Calculated properties

NH2-covered α-cristobalite SiO2(101) (coverage 4.9 nm⁻²), reaction N-H* + ZrCp(NMe2)3 → N-Zr(C5H5)(NMe2)2* + HNMe2 (first ligand exchange), in-plane supercell area of 1.63 nm²; transition-state theory on HSE06-D3(BJ)//r2SCAN+rVV10 (remark: r2SCAN+rVV10 missed its lab check on barriers; the surface is metastable, as it has a lower form); common logarithm of the rate coefficient in s⁻¹ for reaction from the adsorbed state at T = 100 °C 7.1; common logarithm of the rate coefficient in s⁻¹ for reaction from the adsorbed state at T = 200 °C 8.2; common logarithm of the rate coefficient in s⁻¹ for reaction from the adsorbed state at T = 300 °C 8.9; common logarithm of the rate coefficient in s⁻¹ for reaction from the adsorbed state at T = 400 °C 9.4